First-principles data

Calculations on Zn4HgO5 [I4/m] with DFT-PBEsol yield a lowest optical phonon at the zone centre (negative if imaginary) of -64.69 cm⁻¹.